Computed values

r2SCAN predicts that Sn on Ga's site next to a vacancy of O in InGaZnO4 (space group P2/m) (Ga and Zn ordered in rows, charge +1, on the O site with 2 Ga at 1.88 to 2.15 Å and 2 Zn at 1.97 Å) has an average net Bader charge of 2 oxygen atoms at a distance of 3.2 Å from the defect centre of -1.28 e, an average net Bader charge of 2 oxygen atoms at a distance of 3.4 Å from the defect centre of -1.30 e, an average net Bader charge of 2 gallium atoms at a distance of 3.5 Å from the defect centre of 1.92 e and a Bader charge on a single O atom at 4.5 Å from the defect centre of -1.30 e.
r2SCAN gives the Ga$_{Al}$–V$_{Al}$ center in alpha-Al$_{2}$O$_{3}$ (charge state -3) a Bader charge on a single O atom at 3.8 Å from the defect centre of -1.58 e, a Bader charge on a single O atom at 4.1 Å from the defect centre of -1.65 e, a Bader charge on a single O atom at 4.3 Å from the defect centre of -1.65 e, an average net Bader charge of 2 oxygen atoms at a distance of 4.5 Å from the defect centre of -1.62 e and a Bader charge on a single Al atom at 5.0 Å from the defect centre of 2.53 e.
r2SCAN on r2SCAN+rVV10 geometries predicts that a surface O atom (bonded to Si, and to Ga of the adsorbate; 0.5 Å below the adsorbate-free surface's top heavy atom) beside reacted GaMe3 (split into C2H6Ga (on O) and CH3 (on Si)) on a-SiO$_{2}$ with CH$_{3}$ bonded to surface Si at 4.1 groups/nm² (adsorbed at an areal density of 0.69/nm²) (remark: one small patch, and a learned potential made the glass; other products may be lower) has a Q$_{Bader}$ of O (ground state) of -1.47 e and a Bader charge of O with the core hole (hole charge included) of -0.84 e.
r2SCAN on r2SCAN+rVV10 geometries predicts that an O atom (bonded to C, and to Hf of the surface; O-C 1.17 Å, O-surface Hf 2.52 Å; one of 2 alike) of intact adsorbed Mo(CO)6 on surface-hydroxylated m-HfO$_{2}$($\bar{1}$11) (2.3 OH_t and 2.3 OH_br per nm²) (adsorbed at an areal density of 0.76/nm²) (remark: a bond of the surface opens) has a Q$_{Bader}$ of O (ground state) of -1.24 e, a Bader charge of O with the core hole (hole charge included) of -0.76 e, a screening electrons gained by the adsorbate with the core hole (Bader count, which overstates charge transfer) of 0.15 and a full span of initial-state O 1s XPS shifts within the set of like atoms (highest − lowest) of 0.09 eV.
r2SCAN on r2SCAN+rVV10 geometries gives an O atom (bonded to O, and to Ru of the surface) of intact adsorbed O2 on Ru(0001)-(2×2) with 0.25 ML of O in hcp sites (adsorbed at an areal density of 0.99/nm²) (remark: at best metastable, as a reacted form is lower) a Q$_{Bader}$ of O (ground state) of -0.40 e, a Bader charge of O with the core hole (hole charge included) of -0.32 e and a screening electrons gained by the adsorbate with the core hole (Bader count, which overstates charge transfer) of 0.83.
r2SCAN predicts that the Cl$_{O}$–O$_{i}$ center in baddeleyite (ZrO$_{2}$) (charge -1, on the O site with 3 Zr at 2.05 to 2.16 Å, atom: O with 3 Zr at 2.12 to 2.19 Å, 4 O at 2.39 to 2.65 Å and 1 Cl at 2.64 Å, part of the defect) has a QTAIM atomic charge of O in the ground state of -1.29 e.
r2SCAN gives Al on Zr's site next to interstitial H in HfZrO4 (space group Pc) (polar orthorhombic phase, Hf and Zr in alternate (001) planes, charge 0, atom: O with 1 H at 0.98 Å, 1 Al at 1.96 Å, 1 Hf at 2.38 Å and 1 Zr at 2.45 Å, 1.0 Å from the defect) a QTAIM atomic charge of O in the ground state of -1.45 e and a Δq$_{Bader}$(O) relative to the pristine bulk of -0.13 e.